## monoclinic ordered SnSe1.25S0.75 [Cm, No. 8]
PBEsol results
V/N: 25.2 A^3/atom

## monoclinic Y2SiC2N6 [C2/m, No. 12]
PBEsol results
formation energy per atom: -0.69 eV atom⁻¹

## Ag2O3 [Fdd2]
HSE06 results
formation energy per atom: 0.28 eV atom⁻¹
expt.: formation enthalpy = 33.9 kJ/mol (298 K)

## Cu2HgSnSeTe3 [Cm]
PBEsol results
formation energy per atom: -0.14 eV atom⁻¹

## monoclinic magnesium niobium oxide (Mg2Nb2O7) [C2/m, No. 12]
r2SCAN results
electron band mass: 2.01 m₀

## cubic zirconium ruthenium silicide (ZrRu2Si) [Fm-3m, No. 225], under uniaxial strain of -3% in the [001] direction
vdW-DF-cx results
V/N: 14.4 A^3/atom

## trigonal hafnium zirconium titanium nitride (Hf2ZrTiN4) [P3m1, No. 156]
PBEsol results
V/N: 11.0 A^3/atom

## RuNiGe2 [Fm-3m]
PBEsol results
theoretical density: 9.566 g/cm³
avg. NN distance rNN: 2.581 Å
unit cell dimension a: 5.961 Å
mean bond length between the Ge site and its 8 nearest neighbours: 2.581 Å